Compound  Symmetry  Case  Method  Remark  Result
Sc₂Ni₆Si (scandium nickel silicide)  C2/m  (100) slab, 8.3 Å thick film  DFT-PBEsol  -  γ_surf 2.16 J m-2
Be₃HgZn₂Te₆ (beryllium mercury zinc telluride)  P3m1  Cl dopant on a Te site (Cl_Te) (next to 3 Be and 1 Zn), 1 out of 18  hybrid DFT (HSE06)  -  calculated max. energy gap near EF 1.163 eV; calculated energy gap between occupied and unoccupied states 0.000 eV
LaPtGe₃ (lanthanum platinum germanide)  P2/m  -  PET-MAD-S 1.6 (machine-learned potential)  -  formation energy from the elements -0.74 eV/atom
CsAgCl3  I4/mmm  Rb substituting for Cs, 1 in 6  vdW-DF2  -  density of states N(E) averaged over approximately EF ± 0.4 eV 0.280 states/eV per atom
KGeO₆I (112̄0) surface  P312  10.1 Å thick film  r²SCAN+rVV10  -  γ_surf 1.12 J m-2
Zn5Se2Te3  Imm2  neutral Te-on-Se antisite, 30-atom cell, from the pure elements  r²SCAN+SOC  doubtful: it includes the strain energy of another functional's geometry  energy of formation 0.56 eV
SrScCuTe₃ (strontium scandium copper telluride)  P2₁/m  -  optB88-vdW  -  hole effective mass mh* harmonically averaged over directions 0.412 m_0
intermetallic AuCu₆Sn₅  P6̄m2  neutral interstitial Cu (Cuᵢ), pure-element reservoirs, 36-atom supercell  SevenNet-l3i5 (machine-learned potential)  -  energy of formation -0.56 eV